* Ca2Pt3Au4 in Fmmm: r²SCAN Pt 5d orbital occupancy per atom 9.2, Pt 5d-band center vs. EF (occupied states) -3.04 eV, Au 5d orbital occupancy per atom 9.8, Au 5d-band center vs. EF (occupied states) -4.27 eV
* YRuCuSi2 in I-4m2: r²SCAN Si 3p orbital occupancy per atom 3.0, Si 3p-band center vs. EF (occupied states) -3.81 eV
* Sc3Rh2Ge3 in Cmcm: r²SCAN Ge 4p orbital occupancy per atom 3.1, Ge 4p-band center vs. EF (occupied states) -3.26 eV
* Au4 Ca3 Ga2 In2 in #164: r²SCAN Ga 4s orbital occupancy per atom 1.5, Ga 4s-band center vs. EF (occupied states) -6.19 eV, Ga 4p orbital occupancy per atom 2.8, Ga 4p-band center vs. EF (occupied states) -2.29 eV
* Am1 I3 O9 in #14: r²SCAN Am 6d orbital occupancy per atom 1.1, occupied Am 6d band center relative to the valence band maximum -4.87 eV, Am 5f orbital occupancy per atom 6.1, occupied Am 5f band center relative to the valence band maximum -0.49 eV, I 5p orbital occupancy per atom 2.1, occupied I 5p band center relative to the valence band maximum -6.53 eV
* K2CaPbCl6 in P21/c: r²SCAN+rVV10 K 3p orbital occupancy per atom 6.0, occupied K 3p band center relative to the valence band maximum -11.61 eV, Pb 6s orbital occupancy per atom 2.0, occupied Pb 6s band center relative to the valence band maximum -5.57 eV, Pb 6p orbital occupancy per atom 1.2, Cl 3p orbital occupancy per atom 5.7
* Ce1 O4 Pu2 in #227: r²SCAN+U Pu 5f orbital occupancy per atom 5.3, Pu 5f-band center vs. EF (occupied states) -1.89 eV, O 2p orbital occupancy per atom 4.7, O 2p-band center vs. EF (occupied states) -5.65 eV
* Ni2Al5 in P63/mmc: r²SCAN Ni 3d orbital occupancy per atom 8.9, Ni 3d-band center vs. EF (occupied states) -2.93 eV, Al 3p orbital occupancy per atom 2.2, Al 3p-band center vs. EF (occupied states) -4.60 eV
* Cl8 Pb1 Sn3 in #221: r²SCAN+rVV10 Cl 3p orbital occupancy per atom 5.5, occupied Cl 3p band center relative to the valence band maximum -2.28 eV
* Al1 La4 Zn2 in #166: r²SCAN Al 3p orbital occupancy per atom 2.1, Al 3p-band center vs. EF (occupied states) -1.43 eV
* As6 Ca3 Ce2 U1 in #12: r²SCAN+rVV10 Ce 5d orbital occupancy per atom 2.1, Ce 4f orbital occupancy per atom 1.0, Ce 4f-band center vs. EF (occupied states) -0.53 eV, U 6d orbital occupancy per atom 2.7, U 5f orbital occupancy per atom 2.8, U 5f-band center vs. EF (occupied states) -0.94 eV
* F6 Hg1 Ir1 Rb1 in #149: r²SCAN F 2p orbital occupancy per atom 5.6, occupied F 2p band center relative to the valence band maximum -5.02 eV